Simulation summary

monoclinic hafnium dioxide (space group #14), substitutional Mg on the Hf site next to substitutional N on the O site, in its lowest form at each charge; DD-r²SCAN (remark: the supercell may bias an open shell's anisotropy; not checked against measurements); dE_f/dε for biaxial strain in the (001) plane, tension positive, q = 0 -1 meV/%; slope of defect formation energy vs. axial tensile strain, uniaxial stress in the [100] direction, q = 0 -50 meV/%
InGaZnO4 (space group P2/m), interstitial H next to interstitial O, with its cations ordered, in its lowest form at each charge; DD-r²SCAN (remark: the pair may not be bound; the supercell may bias an open shell's anisotropy; not checked against measurements); rate of change of the formation energy with equibiaxial tensile strain in (001), charge +2, Fermi level at the top of the valence band 153 meV/%; slope of defect formation energy vs. tensile strain, uniaxial stress along [100], charge +2, Fermi level at the valence band edge 22 meV/%
monoclinic gallia, substitutional F on the O site next to substitutional N on the O site, in its lowest form at each charge; HSE06 hybrid DFT (remark: the supercell may bias an open shell's anisotropy; not checked against measurements); rate of change of the formation energy with equibiaxial tensile strain in (001), charge +1, Fermi level at the top of the valence band -85 meV/%; slope of defect formation energy vs. tensile strain, uniaxial stress along [100], charge +1, Fermi level at the valence band edge -2 meV/%
sapphire (aluminium oxide), substitutional Si on the Al site next to an O vacancy defect, in its lowest form at each charge; DD-r²SCAN (remark: the supercell may bias an open shell's anisotropy; not checked against measurements); rate of change of the formation energy with equibiaxial tensile strain in (001), charge -2, Fermi level at the top of the valence band -567 meV/%; strain derivative of the defect formation energy for uniaxial stress along [100] (tensile strain positive), charge state -2, EF at the VBM, minimum over defect orientations -275 meV/%; max ∂E_form/∂ε for [100] uniaxial stress, tension positive, maximum taken over orientations, charge state q = -2, εF = VBM -83 meV/%
beta-trisilicon tetranitride, substitutional Ta on the Si site, in its lowest form at each charge; DD-r²SCAN (remark: the supercell may bias an open shell's anisotropy; not checked against measurements); dE_f/dε for biaxial strain in the (001) plane, tension positive, q = 0 -193 meV/%; minimum ∂E_form/∂ε over orientations, uniaxial tension along [100] with lateral relaxation, charge state 0 -118 meV/%; dE_f/dε for uniaxial stress ∥ [100] (ε > 0 in tension, q = 0, max. over orientations) 3 meV/%
magnesia (space group #225), substitutional Cr on the Mg site, in its lowest form at each charge; HSE06 hybrid DFT (remark: the supercell may bias an open shell's anisotropy; not checked against measurements); lowest (most negative or least positive) strain derivative of the formation energy among defect orientations, (001) biaxial tension, charge state +2, Fermi level at the valence band maximum -14 meV/%; (dE_f/dε_∥)_max over orientations, (001) biaxial strain, tension positive, q = +2, EF = E_VBM -5 meV/%; strain derivative of the defect formation energy for uniaxial stress along [110] (tensile strain positive), charge state +2, EF at the VBM, minimum over defect orientations -6 meV/%; max ∂E_form/∂ε for [110] uniaxial stress, tension positive, maximum taken over orientations, charge state q = +2, εF = VBM -3 meV/%
hafnium zirconate (space group #7), substitutional W on the Hf site next to a Hf vacancy defect, an ordered alloy, in its lowest form at each charge; r2SCAN meta-GGA (remark: the supercell may bias an open shell's anisotropy; not checked against measurements); rate of change of the formation energy with equibiaxial tensile strain in (001), charge -3, Fermi level at the top of the valence band -41 meV/%; slope of defect formation energy vs. tensile strain, uniaxial stress along [100], charge -3, Fermi level at the valence band edge 39 meV/%
bixbyite yttrium(III) oxide, substitutional Cl on the O site, in its lowest form at each charge; HSE06 hybrid DFT (remark: the supercell may bias an open shell's anisotropy; not checked against measurements); lowest (most negative or least positive) strain derivative of the formation energy among defect orientations, (001) biaxial tension, charge state -1, Fermi level at the valence band maximum -181 meV/%; (dE_f/dε_∥)_max over orientations, (001) biaxial strain, tension positive, q = -1, EF = E_VBM -122 meV/%; strain derivative of the defect formation energy for uniaxial stress along [110] (tensile strain positive), charge state -1, EF at the VBM, minimum over defect orientations -123 meV/%; max ∂E_form/∂ε for [110] uniaxial stress, tension positive, maximum taken over orientations, charge state q = -1, εF = VBM -22 meV/%
quartz (silicon dioxide) (space group #154), substitutional B on the Si site next to substitutional C on the O site, in its lowest form at each charge; HSE06 hybrid DFT (remark: the supercell may bias an open shell's anisotropy; not checked against measurements); dE_f/dε for biaxial strain in the (001) plane, tension positive, q = 0 164 meV/%; minimum ∂E_form/∂ε over orientations, uniaxial tension along [100] with lateral relaxation, charge state 0 38 meV/%; dE_f/dε for uniaxial stress ∥ [100] (ε > 0 in tension, q = 0, max. over orientations) 160 meV/%
Si2N2O (space group Cmc21), Fe on Si's site, in its lowest form at each charge; DD-r²SCAN (remark: the supercell may bias an open shell's anisotropy; not checked against measurements); rate of change of the formation energy with equibiaxial tensile strain in (001), charge -2, Fermi level at the top of the valence band -266 meV/%; slope of defect formation energy vs. tensile strain, uniaxial stress along [100], charge -2, Fermi level at the valence band edge -156 meV/%
rutile germanium oxide, substitutional Y on the Ge site, in its lowest form at each charge; HSE06 hybrid DFT (remark: the supercell may bias an open shell's anisotropy; not checked against measurements); rate of change of the formation energy with equibiaxial tensile strain in (001), charge +1, Fermi level at the top of the valence band -275 meV/%; slope of defect formation energy vs. tensile strain, uniaxial stress along [100], charge +1, Fermi level at the valence band edge -76 meV/%
bixbyite In2O3 (space group Ia-3), Pd on In's site, in its lowest form at each charge; HSE06 hybrid DFT (remark: the supercell may bias an open shell's anisotropy; not checked against measurements); (dE_f/dε_∥)_min over orientations, (001) biaxial strain, tension positive, q = 0 7 meV/%; max. slope of formation energy vs. (001) biaxial tensile strain across orientational variants of the defect, charge 0 59 meV/%; minimum ∂E_form/∂ε over orientations, uniaxial tension along [110] with lateral relaxation, charge state 0 -9 meV/%; dE_f/dε for uniaxial stress ∥ [110] (ε > 0 in tension, q = 0, max. over orientations) 47 meV/%